Calculated properties

HfAu$_5$ in Cmmm, #65 by r2SCAN+SOC (remark: doubtful: it includes the strain energy of another functional's geometry) => formation enthalpy -0.28 eV/atom
Ga$_6$S$_6$Te$_2$Se in C2/m, #12 by HSE06+D3(BJ) (remark: doubtful: it includes the strain energy of another functional's geometry) => formation enthalpy -0.56 eV/atom
LaYPS in R3m by MACE-MPA-0 (machine-learned potential) => formation enthalpy -1.91 eV/atom
Mg$_2$Zn$_2$SnSiO$_8$ in C2/m, #12 by TPSS (remark: doubtful: it includes the strain energy of another functional's geometry) => formation enthalpy -2.14 eV/atom
CeSn$_3$S$_8$ in Pm$\bar{3}$m, #221 by MS1 => formation enthalpy -0.26 eV/atom
Hf$_2$CrN$_3$ in Immm, #71 by r2SCAN+rVV10 (remark: doubtful: it includes the strain energy of another functional's geometry) => formation enthalpy -1.58 eV/atom
La2PtN2 in I4/mmm by PBEsol => formation enthalpy -1.32 eV/atom
Hf$_4$TeSe$_3$ in C2, #5 by mBEEF => formation enthalpy -0.99 eV/atom
La$_6$IrTe$_2$ in P$\bar{6}$2m, #189 by HSE06 => formation enthalpy -1.03 eV/atom
SrBi2HfS6 in R3 by MACE-MPA-0 (machine-learned potential) => formation enthalpy -1.04 eV/atom
RbCrVCl$_6$ in P312, #149 by r²SCAN => formation enthalpy -1.78 eV/atom
MgInVCl$_6$ in P312, #149 by r2SCAN+rVV10 => formation enthalpy -1.70 eV/atom
Y$_7$Ir$_2$Te$_2$ in Imm2, #44 by r²SCAN => formation enthalpy -1.06 eV/atom
Au$_5$Cu$_2$Ni$_2$ in Imm2, #44 by SevenNet-0 (machine-learned potential) => formation enthalpy 0.05 eV/atom
TaPt$_2$Se$_4$STe in Cm, #8 by rev-vdW-DF2 => formation enthalpy -0.44 eV/atom
Mg$_2$Ag$_3$In in Cmmm, #65 by PBEsol => formation enthalpy -0.20 eV/atom